First-principles data

* B3 Mo1 in R-3m, ε_biax = +1.6% in the (0001) plane: HSE volume 9.2 Å³/atom
* Au2 Be1 Br4 in I-42m: rSCAN volume 28.5 Å³/atom